Simulation summary

[r2SCAN meta-GGA] Pmc21 MgZnO2 doped with 1.3×10^21 cm^-3 Ga on Zn sites (6.25% substitution), ordered alloy, periodic array of neutral dopants, at the undoped r2SCAN lattice, site symmetry m (remark: not checked against measurements): mean nearest-neighbor distance of Ga = 1.882 Å, shortest nearest-neighbor distance of Ga = 1.875 Å, longest nearest-neighbor distance of Ga = 1.889 Å, displacement of Ga from the lattice site = 0.00 Å, mean nearest-neighbor distance of the replaced atom in the undoped host = 1.982 Å